Formula, Space group, Functional, Remark, Formation energy referenced to the Pm-3m phases of LaPb3 and LaPd3 [meV per atom]
LaPdPb2, P4/mmm, PBEsol, doubtful: the cell and its end members may not have kept one structure, 151.7